PET-MAD-S 1.6 (machine-learned potential) run on tetragonal RuBaPF (P4/nmm, #129), +2% axial strain in the [100] direction finished: total energy per atom referenced to zero strain = 2.844 meV/atom, tension-positive uniaxial stress = 2.373 GPa
rVV10 run on Sn3F8 (P21/c) finished: V/N = 16 Å³ per atom